First-principles data

Sr3BiN (space group P63/mmc)
functional: DFT-r2SCAN
net magnetization: 0.0 Bohr magnetons per atom

rhombohedral Mo6 Nb1 S8 (space group R-3)
functional: DFT-r2SCAN
net magnetization: 0.1 Bohr magnetons per atom

monoclinic Ge1 S5 V2 (space group C2)
functional: r²SCAN+rVV10
net magnetization: 0.0 Bohr magnetons per atom

orthorhombic O6 Ti1 V1 Zr1 (space group Pmn2$_{1}$)
functional: r²SCAN+U
remark: the magnetic order is undecided
net magnetization: 0.1 Bohr magnetons per atom

Mg3SbP (space group P4/nmm)
functional: r²SCAN+rVV10
net magnetization: 0.0 Bohr magnetons per atom

orthorhombic Fe1 O6 Si2 Sr1 (space group Pbca)
functional: r²SCAN+U
net magnetization: 0.0 Bohr magnetons per atom

Li3Fe2IrAs3 (space group Pmmn)
functional: DFT-r2SCAN
net magnetization: 0.0 Bohr magnetons per atom

monoclinic Al1 As2 La1 (space group P2$_{1}$/c)
functional: r²SCAN+rVV10
net magnetization: 0.0 Bohr magnetons per atom

cubic Al1 Cs2 F6 Na1 (space group Fm-3m)
functional: DFT-r2SCAN
net magnetization: 0.0 Bohr magnetons per atom

triclinic Cr5 Li1 O24 Si8 (space group P-1)
functional: r²SCAN+U+rVV10
net magnetization: 0.0 Bohr magnetons per atom

monoclinic O5 Pt1 Y2 (space group Cc)
functional: DFT-r2SCAN
net magnetization: 0.0 Bohr magnetons per atom

YC (space group I4/mmm)
functional: r²SCAN+rVV10
net magnetization: 0.0 Bohr magnetons per atom

rhombohedral Cr1 Dy1 O3 (space group R3c)
functional: r²SCAN+U
remark: 4f moments left out
net magnetization: 0.0 Bohr magnetons per atom

orthorhombic Cs1 Fe1 Mo1 O5 (space group Pnma)
functional: r²SCAN+U
net magnetization: 0.0 Bohr magnetons per atom

rhombohedral Mo1 O3 V1 (space group R3c)
functional: r²SCAN+U
net magnetization: 0.0 Bohr magnetons per atom

tetragonal Hf1 N4 O4 Sc7 (space group P4/mmm)
functional: DFT-r2SCAN
net magnetization: 0.0 Bohr magnetons per atom

orthorhombic F2 O1 Ti1 (space group Imma)
functional: r²SCAN+rVV10
net magnetization: 0.0 Bohr magnetons per atom

Ag2ZnSnS3 (space group P21)
functional: r²SCAN+rVV10
net magnetization: 0.0 Bohr magnetons per atom

orthorhombic Sn6 Ti1 Zn1 (space group Aea2)
functional: DFT-r2SCAN
remark: the magnetic order is undecided
net magnetization: 0.0 Bohr magnetons per atom

tetragonal Al2 Fe1 (space group P4/mmm)
functional: DFT-r2SCAN
net magnetization: 0.0 Bohr magnetons per atom

hexagonal Co4 Sb1 Te3 (space group P6$_{3}$/mmc)
functional: DFT-r2SCAN
net magnetization: 0.7 Bohr magnetons per atom

CrTcOF5 (space group Pc)
functional: r²SCAN+U
net magnetization: 0.0 Bohr magnetons per atom

orthorhombic Ir1 Ta1 (space group Cmcm)
functional: r²SCAN+rVV10
net magnetization: 0.0 Bohr magnetons per atom

SrLaMo (space group I4/mmm)
functional: DFT-r2SCAN
remark: the magnetic order is undecided
net magnetization: 0.1 Bohr magnetons per atom

hexagonal Ga2 Mn3 Th1 (space group P6/mmm)
functional: DFT-r2SCAN
net magnetization: 0.0 Bohr magnetons per atom

tetragonal O6 Ru1 Ti2 (space group P4$_{2}$/mnm)
functional: r²SCAN+U
net magnetization: 0.0 Bohr magnetons per atom

TaCN3 (space group R-3)
functional: r²SCAN+rVV10
net magnetization: 0.0 Bohr magnetons per atom

monoclinic Ni2 O4 Sr1 (space group P2$_{1}$/m)
functional: r²SCAN+U
remark: the magnetic order is undecided
net magnetization: 0.1 Bohr magnetons per atom

Sn3Ge2 (space group I41/amd)
functional: DFT-r2SCAN
net magnetization: 0.0 Bohr magnetons per atom

monoclinic Hf1 Mo2 O5 (space group Pc)
functional: DFT-r2SCAN
remark: the magnetic order is undecided
net magnetization: 0.0 Bohr magnetons per atom

tetragonal N5 Nb2 Sr1 Ti1 (space group P4/nbm)
functional: DFT-r2SCAN
net magnetization: 0.0 Bohr magnetons per atom

tetragonal In1 N5 Y4 (space group P4/mmm)
functional: DFT-r2SCAN
net magnetization: 0.0 Bohr magnetons per atom